[PBEsol ΔSCF on r2SCAN+rVV10 geometries] bare TiN(100), C atom (bonded to 2 H, O and C) of intact adsorbed SiMe3(OEt), coverage 0.86 per nm² (remark: its lab check passed, but had no case like this; the hole is probably overscreened in this small cell): core-level C 1s binding energy (from the Fermi level, calibrated to one measured line) = 287.77 eV
[r2SCAN ΔSCF] amorphous multicomponent oxide with In, Ga and Zn cations in a mole ratio of 2:1:1, Ga atom (with a share of the trapped electrons; neighbours O at 1.89, 1.90 and 1.96 Å; nearest metal In at 2.87 Å; 1.43 Å from the defect) at an O vacancy (charge 0; the missing O was bonded to 1 In, 1 Ga and 1 Zn; nearest metals Ga at 1.4 Å, In at 1.8 Å, Zn at 2.0 Å, In at 3.6 Å and In at 3.8 Å) (remark: not checked against measurements; a learned potential made the glass): core-level Ga 2p binding-energy shift (relative to its element's mean in the defect-free film) = -0.53 eV
[r2SCAN+rVV10] a shorted capacitor of polar (Pca21) ZrO2 (001) between Hf-ended HfN(111) electrodes, 8 cation planes thick, rock-salt HfN strained to fit the film, abrupt single-domain model, polarization counted from cubic fluorite, planes counted from the interface that the polarization points away from (remark: not checked against measurements): density of states at the Fermi level in cation plane 1 = 0.27 per eV per cation, density of states at the Fermi level in cation plane 2 = 0.022 per eV per cation, density of states at the Fermi level in cation plane 3 = 0.0030 per eV per cation, density of states at the Fermi level in cation plane 4 = 0.0020 per eV per cation, density of states at the Fermi level in cation plane 5 = 0.0087 per eV per cation, density of states at the Fermi level in cation plane 6 = 0.091 per eV per cation
[rev-vdW-DF2] single Ag_Ru defect on a site 0.8 Å under the stepped (10-15) surface of Ru (remark: this method missed its lab check on pure metals): substitution energy (Ag taken from solid Ag, Ru returned to solid Ru) = 0.40 eV, segregation energy (from the like site 3.9 Å deep, negative if this site is favored) = -1.28 eV
[scalar-relativistic Hartree-Fock] pair of neutral P and Ca atoms in vacuum, lowest electronic state found, head-on collision, vs. center-of-mass energy (remark: not checked against measurements): distance of closest approach (at 1 eV) = 2.192 Å, distance of closest approach (at 3 eV) = 1.983 Å, distance of closest approach (at 10 eV) = 1.595 Å, distance of closest approach (at 30 eV) = 1.258 Å, distance of closest approach (at 100 eV) = 0.966 Å, distance of closest approach (at 300 eV) = 0.690 Å
[HSE06 on r2SCAN geometries] amorphous multicomponent oxide with In, Ga and Zn cations in a mole ratio of 2:3:1, O atom (bonded to 2 In and 1 Ga; to 3 In and 1 Zn without the defect; 2.13 Å from the defect) at an O vacancy (charge +2; the missing O was bonded to 2 In, 1 Ga and 1 Zn; nearest metals Ga at 1.7 Å, Zn at 2.1 Å, In at 2.4 Å, In at 2.5 Å and In at 3.5 Å) (remark: such values missed their lab check; a learned potential made the glass; includes a lasting rearrangement of the glass): quadrupole coupling C_Q of ¹⁷O = 2.93 MHz
[r2SCAN+rVV10] hydroxylated rutile SnO2(110), with 4.7 terminal OH and 4.7 bridging OH per nm², after adsorbing 1.6 HCl per nm², 1.29 nm² cell (remark: sensitive to the slab's thickness): shift of the vacuum level from the unmodified surface (against the potential deep in the slab) = 0.13 eV
[harmonic transition-state theory on RPBE//rev-vdW-DF2] the reaction Si2H6* → SiH3SiH2* + H* on Si-terminated tetragonal MoSi2(112) precovered with 19.4 Mo per nm², 1.24 nm² cell (remark: the surface itself rearranges; the layer rearranges into a lower form than its reference; only an estimate, as no saddle converged): log10 of the reaction probability per collision from the gas (300 °C) = 0.0
[ωB97M-V//ωB97X-D3(BJ)] the gas-phase dissociation borazine → H5B3N3 (SMILES [B]1NBNBN1) + H (remark: not checked against measurements): bond dissociation energy at 0 K = 4.66 eV
[DD-r2SCAN] baddeleyite-type HfO2, Ti_{i}, most favourable atomic arrangement for each defect charge (remark: not checked against measurements): relaxation volume (charge +4, Fermi level at the valence band top) = 11.0 Å³, relaxation volume (charge +4, Fermi level at the conduction band bottom) = 16.0 Å³, slope of the formation energy with tensile biaxial strain in the (001) plane (charge +4, Fermi level at the valence band top) = -183 meV/%, slope of the formation energy with tensile strain under uniaxial stress along [100] (charge +4, Fermi level at the valence band top) = 27 meV/%
[scalar-relativistic ωB97M-V] pair of neutral Li and S atoms in vacuum, zero of energy at infinitely separated atoms, lowest electronic state obtained (remark: not checked against measurements): interaction energy (0.25 Å apart) = 805.7 eV, interaction energy (0.3 Å apart) = 568.8 eV, interaction energy (0.35 Å apart) = 408.7 eV, interaction energy (0.4 Å apart) = 296.7 eV, interaction energy (0.45 Å apart) = 217.5 eV, interaction energy (0.5 Å apart) = 161.2 eV
[r2SCAN-D4//ωB97X-D3(BJ)] the gas-phase dissociative electron attachment e⁻ + ZrMe2 → ZrMe⁻ + CH3 (remark: not checked against measurements; a ground state's spin is unsure): thermochemical threshold energy at 0 K = 2.25 eV
[DFT (r2SCAN)] amorphous InGaZnO4 of low density (5.24 g/cm³), O atom (neighbours Zn at 1.83 Å (which has 3 O), Zn at 1.86 Å (4 O), Zn at 1.91 Å (4 O); 2.89 Å from the defect) at an O vacancy (charge +2; the missing O was bonded to 1 In, 1 Ga and 1 Zn; nearest metals Zn at 2.2 Å, Ga at 3.0 Å, Zn at 3.4 Å, In at 3.4 Å and Zn at 3.4 Å) (remark: not checked against measurements; a learned potential made the glass; the structure isn't a minimum in HSE06; includes a lasting rearrangement of the glass; without the cell's charged background, about 0.2 eV higher per unit of positive charge; with the core hole its sign may differ): initial-state O 1s binding-energy shift (relative to its element's mean in the defect-free film) = -0.83 eV, initial-state O 1s binding-energy shift (relative to the same atom without the defect) = -0.93 eV
[harmonic transition-state theory on r2SCAN+rVV10//rev-vdW-DF2] the reaction Ti(CH3NCH2)* → Ti* + CH3NCH2* on Si-terminated C54-TiSi2(111) (remark: the same calculation in rev-vdW-DF2 missed its lab check on barriers; the saddle has no imaginary mode on a rigid slab; an earlier saddle may be higher): log10 of the forward rate constant in s⁻¹ (200 °C) = 1.9, log10 of the forward rate constant in s⁻¹ (300 °C) = 3.6, log10 of the forward rate constant in s⁻¹ (400 °C) = 4.9, log10 of the backward rate constant in s⁻¹ (300 °C, per site at unit coverages) = 4.5
[r2SCAN on HSE06 geometries] AlN, Al_{N}, charge -1, spin 1/2, about Cs symmetry, nucleus: Al with 3 N at 1.89 to 1.90 Å and 1 Al at 2.25 Å, 2.25 Å from the atom with the most spin (remark: the isotropic part lacks core polarization): isotropic ²⁷Al hyperfine coupling a = -27.4 MHz, axial ²⁷Al hyperfine coupling b (A∥ = a + 2b) = -1.25 MHz
[PBE0-D3(BJ)//ωB97X-D3(BJ)] ionizing electron–Fe(CO)2 collision in the gas phase that yields the Fe(CO) cation, a neutral CO fragment and 2 free electrons (remark: not checked against measurements): thermochemical threshold energy at 0 K = 8.15 eV
[optB88-vdW//rev-vdW-DF2] the reaction Mo((CH3)3CNH)(NH2)* → Mo((CH3)3CNH2)(NH)* on Mo/N-terminated β-Mo2N(001) (remark: the same calculation in rev-vdW-DF2 missed its lab check; the program warned about an electronic state): activation barrier from the adsorbed reactant = 2.19 eV
[rev-vdW-DF2] HMe-amd adsorbed on Cu(111), HMe-amd: N,N'-dimethylacetamidine: zero-point energy change on adsorption = 0.03 eV, net Bader charge on the adsorbate = 0.05 e, work function change on adsorption (one adsorbate per 0.9 nm²) = -1.62 eV, highest harmonic wavenumber of the adsorbate = 3169 cm-1
[r2SCAN + T-matrix and Boltzmann transport] Si, Fe_{i}, neutral defect with 2 unpaired electrons, concentration 1 × 10²⁰ cm⁻³ (remark: this method missed its lab check; leaves out scattering by the defect's spin or reorientation): mean phonon-defect scattering rate (1 THz) = 0.12 ns⁻¹, mean phonon-defect scattering rate (1.5 THz) = 0.70 ns⁻¹, mean phonon-defect scattering rate (2 THz) = 2.9 ns⁻¹, mean phonon-defect scattering rate (3 THz) = 38 ns⁻¹, mean phonon-defect scattering rate (4 THz) = 86 ns⁻¹, mean phonon-defect scattering rate (6 THz) = 100 ns⁻¹
[r2SCAN+rVV10//rev-vdW-DF2] Ta(HN(CH3)2)(N(CH3)2)3N adsorbed on N-terminated ε-TaN(10-11) (remark: the same calculation in rev-vdW-DF2 missed its lab check): formation energy (against Ta(s), CH4(g), NH3(g) and H2(g)) = 2.20 eV
[rev-vdW-DF2] tungsten (110) surface with adsorbed OH, surface cell area 1.14 nm²: work function (7.0 per nm²) = 4.01 eV, mean Bader charge per adsorbate (7.0 per nm²) = -0.62 e, work function (8.8 per nm²) = 3.83 eV, mean Bader charge per adsorbate (8.8 per nm²) = -0.61 e, work function (10.5 per nm²) = 3.68 eV, mean Bader charge per adsorbate (10.5 per nm²) = -0.61 e
[scalar-relativistic ωB97M-V] pair of neutral Mo and Pb atoms in vacuum, lowest electronic state found, head-on collision, vs. center-of-mass energy (remark: not checked against measurements): distance of closest approach (at 300 eV) = 0.994 Å, distance of closest approach (at 1000 eV) = 0.746 Å, distance of closest approach (at 3000 eV) = 0.544 Å
[RPBE] Mn solute at the Σ19 (116)/[1-10] symmetrical tilt grain boundary of bcc Mo, one segregated atom for every 0.61 nm² of boundary (remark: only its sign in r2SCAN was checked against measurements): Rice-Wang change in the work of separation per solute atom (negative if embrittling) (solute at its most stable site on either fracture surface) = 0.02 eV
[ωB97X-D3(BJ)] oxidative addition IrCl(CO)3(g) + Si2H6(g) → Ir(SiH3)2Cl(CO)3(g): Hirshfeld charge on the Ir in the product = 0.02 e